DFT results

formula  space group  case  theory  result  observed
CuGeP3Si(010)  Cm  -  GGA-PBEsol  surface energy 0.85 J/m2  -
LiTi2Ir3  P-3m1  (11-20) surface  the study of adsorption in HSE06+D4 (starting from r2SCAN's structures)  adsorption energy of H by HSE06+D4 -1.328 eV  -
tetragonal praseodymium vanadate  I41/amd  -  r²SCAN  density 4.77 g/cm³; energy above competing phases -255 meV/atom  density = 4820 kg/m³
AlLaPt  Pnma  -  r²SCAN  formation energy -1.13 eV/atom  -